Calculations on the (110) zinc-blende scandium(III) nitride surface (film thickness 8.6 Å) with HSE yield a theoretical smallest direct gap of 2.661 eV. In the lab, bulk ScN (rock-salt, Fm-3m) shows a smallest direct gap of 2.1 eV.

Calculations on the (11-20) MgZnSe2 surface (P3m1, no. 156) (film thickness 4.1 Å) with GGA-PBE yield a theoretical smallest direct gap of 2.885 eV.

With DFT-LDA, we obtain for the (11-20) MgCd2SeTe2 surface (P3m1, no. 156) (film thickness 6.7 Å) a theoretical smallest direct gap of 1.670 eV.

Calculations on the (11-20) wurtzite magnesium monoxide surface (P63mc, no. 186) (film thickness 8.3 Å) with GGA-PBE yield a theoretical smallest direct gap of 3.004 eV. In the lab, bulk MgO (Fm-3m) shows a band gap of 7.8 eV (direct).